Computed values

r²SCAN gives SnAgLaCa (F-43m) a K_0 of 51 GPa.

r²SCAN predicts that PrB6 (Pm-3m) has a K_0 of 182 GPa.